Simulation summary

According to r2SCAN, PdPtOTe (No. 25) (remark: doubtful: it includes the strain energy of another functional's geometry) has a formation energy of -0.27 eV per atom.
At the r2SCAN level, Ta₂MoLi (No. 225) shows a formation energy of 0.22 eV per atom.
According to PBE+U, GdIr₄In₂Si₄ (No. 121) has a formation energy of -0.66 eV per atom.
At the PET-MAD-S 1.6 (machine-learned potential) level, Sn3As4 (P63/m) shows a formation energy of 0.16 eV per atom.